{"compound": "gallium telluride Ga7Te10", "space_group": "R32", "system": "Au on the Ga site (site 1 of 3), 1 in 14", "method": "r2SCAN+rVV10", "remark": "doubtful", "total spin magnetic moment of the cell [Bohr magnetons]": 0.250, "maximum site-projected spin moment [Bohr magnetons]": 0.025}
{"compound": "scandium palladium silver oxide Sc3PdAg3O8", "space_group": "C2/m", "system": "neutral vacancy on the Ag sublattice (site 2 of 2), 30-atom cell", "method": "GGA-PBEsol", "remark": "doubtful", "total spin magnetic moment of the cell [Bohr magnetons]": 0.108, "maximum site-projected spin moment [Bohr magnetons]": 0.024}
{"compound": "vanadium manganese selenide VMn2Se3", "space_group": "Pm", "system": "neutral vacancy on the Se sublattice (next to 2 Mn and 2 V), 24-atom cell", "method": "r2SCAN+rVV10", "total spin magnetic moment of the cell [Bohr magnetons]": 0.089, "maximum site-projected spin moment [Bohr magnetons]": 4.008}
{"compound": "ordered Mg0.4Cd0.6Se0.6Te0.4", "space_group": "Cm", "system": "neutral Cd-on-Te antisite (next to 1 Cd and 3 Mg), 30-atom cell", "method": "r2SCAN+D3(BJ)", "remark": "doubtful: the moment doesn't fit the electron count, so bands are partly filled on this k-mesh", "total spin magnetic moment of the cell [Bohr magnetons]": 1.556, "maximum site-projected spin moment [Bohr magnetons]": 0.134}
{"compound": "NaCr5Se8", "space_group": "C2/m", "system": "neutral Se vacancy (site 4 of 4), 28-atom cell", "method": "DFT-LDA", "total spin magnetic moment of the cell [Bohr magnetons]": 32, "maximum site-projected spin moment [Bohr magnetons]": 3.870}
{"compound": "ordered Sn0.25Ge0.5Si0.25O2", "space_group": "P2/m", "system": "neutral vacancy on the Ge sublattice, 48-atom cell", "method": "r2SCAN meta-GGA", "total spin magnetic moment of the cell [Bohr magnetons]": 4, "maximum site-projected spin moment [Bohr magnetons]": 0.730}
{"compound": "hexagonal La2O3", "space_group": "P-3m1", "system": "H on the O site (4-fold site), 1 in 27", "method": "r2SCAN+D3(BJ)-ATM", "remark": "doubtful", "total spin magnetic moment of the cell [Bohr magnetons]": 0.248, "maximum site-projected spin moment [Bohr magnetons]": 0.008}
{"compound": "Cu3 P1 S2 Se2", "space_group": "Pmn21", "system": "Bi on the Se site (site 1 of 2), 1 in 8", "method": "GGA-PBEsol", "remark": "doubtful: the moment doesn't fit the electron count, so bands are partly filled on this k-mesh", "total spin magnetic moment of the cell [Bohr magnetons]": 0.704, "maximum site-projected spin moment [Bohr magnetons]": 0.117}
{"compound": "magnesium zirconium fluoride MgZrF6", "space_group": "Fm-3m", "system": "Ta on the Zr site, 1 in 4", "method": "r2SCAN+D3(BJ)", "total spin magnetic moment of the cell [Bohr magnetons]": 1, "maximum site-projected spin moment [Bohr magnetons]": 0.538}
{"compound": "cesium palladium hydride Cs2PdH4", "space_group": "P42/mnm", "system": "neutral H self-interstitial, 28-atom cell", "method": "GGA-PBEsol", "total spin magnetic moment of the cell [Bohr magnetons]": 1, "maximum site-projected spin moment [Bohr magnetons]": 0.315}
{"compound": "InGa6P5As2", "space_group": "R3m", "system": "neutral Ga vacancy (site 3 of 6), 42-atom cell", "method": "GGA-PBEsol", "remark": "doubtful: the moment doesn't fit the electron count, so bands are partly filled on this k-mesh", "total spin magnetic moment of the cell [Bohr magnetons]": 0.625, "maximum site-projected spin moment [Bohr magnetons]": 0.047}
{"compound": "SrSi2-type BaSi2", "system": "Be on the Si site, 12.5% Be", "method": "r2SCAN+D3(BJ)", "remark": "doubtful", "total spin magnetic moment of the cell [Bohr magnetons]": 0.156, "maximum site-projected spin moment [Bohr magnetons]": 0.053}
{"compound": "scandium selenide ScSe2", "system": "Ti on the Sc site in a sheet, 1 in 12", "method": "r2SCAN meta-GGA", "total spin magnetic moment of the cell [Bohr magnetons]": 1, "maximum site-projected spin moment [Bohr magnetons]": 0.331}
{"compound": "cadmium sulfide CdS", "space_group": "Pmmn", "system": "As on the S site (site 1 of 2), 1 in 12", "method": "HSE06 hybrid DFT", "remark": "doubtful", "total spin magnetic moment of the cell [Bohr magnetons]": 0.500, "maximum site-projected spin moment [Bohr magnetons]": 0.130}
{"compound": "MgBeSe2", "space_group": "I-42d", "system": "As substituting for Se, 1 in 16", "method": "mBJ", "total spin magnetic moment of the cell [Bohr magnetons]": 1, "maximum site-projected spin moment [Bohr magnetons]": 0.365}
{"compound": "Cd6 S4 Se1 Te1", "space_group": "R3", "system": "neutral vacancy on the Cd sublattice (next to 4 S), 24-atom cell", "method": "mBEEF", "remark": "doubtful: the moment doesn't fit the electron count, so bands are partly filled on this k-mesh", "total spin magnetic moment of the cell [Bohr magnetons]": 0.735, "maximum site-projected spin moment [Bohr magnetons]": 0.119}
{"compound": "Bi2 Br2 Mg1 Mn1 S4", "space_group": "C2/m", "system": "neutral vacancy on the Br sublattice, 30-atom cell", "method": "EV93", "remark": "not the ground state; doubtful: the moment doesn't fit the electron count, so bands are partly filled on this k-mesh", "total spin magnetic moment of the cell [Bohr magnetons]": 14.56, "maximum site-projected spin moment [Bohr magnetons]": 4.365}
{"compound": "cadmium zinc telluride CdZn5Te6", "space_group": "R3", "system": "Ga on the Zn site (site 3 of 3), 1 in 20", "method": "GGA-PBEsol", "remark": "doubtful", "total spin magnetic moment of the cell [Bohr magnetons]": 0.247, "maximum site-projected spin moment [Bohr magnetons]": 0.052}
{"compound": "U2N3", "space_group": "P-3m1", "system": "S substituting for N (4-fold site), 1 in 18", "method": "HSE03", "total spin magnetic moment of the cell [Bohr magnetons]": 19, "maximum site-projected spin moment [Bohr magnetons]": 1.481}
{"compound": "Ba1 Cl1 H1 O1", "space_group": "Pnma", "system": "neutral H self-interstitial, 32-atom cell", "method": "GGA-PBEsol", "total spin magnetic moment of the cell [Bohr magnetons]": 1, "maximum site-projected spin moment [Bohr magnetons]": 0.061}
{"compound": "β-HgS", "space_group": "F-43m", "system": "Au on the Hg site, 1 in 27", "method": "GGA-PBEsol", "remark": "doubtful", "total spin magnetic moment of the cell [Bohr magnetons]": 0.477, "maximum site-projected spin moment [Bohr magnetons]": 0.077}
{"compound": "K1 Sc1 Se1 Te1", "space_group": "R3m", "system": "neutral vacancy on the Se sublattice, 28-atom cell", "method": "DFT-LDA", "remark": "doubtful: the moment doesn't fit the electron count, so bands are partly filled on this k-mesh", "total spin magnetic moment of the cell [Bohr magnetons]": 0.922, "maximum site-projected spin moment [Bohr magnetons]": 0.169}
{"compound": "barium magnesium iron oxide Ba3MgFe2O9", "space_group": "P-3m1", "system": "Ru on the Fe site, 1 in 6", "method": "AM05+U", "remark": "doubtful", "total spin magnetic moment of the cell [Bohr magnetons]": 0.149, "maximum site-projected spin moment [Bohr magnetons]": 2.953}
{"compound": "K2NaFeF6", "space_group": "Fm-3m", "system": "neutral Na vacancy, 40-atom cell", "method": "WC", "total spin magnetic moment of the cell [Bohr magnetons]": 19, "maximum site-projected spin moment [Bohr magnetons]": 3.831}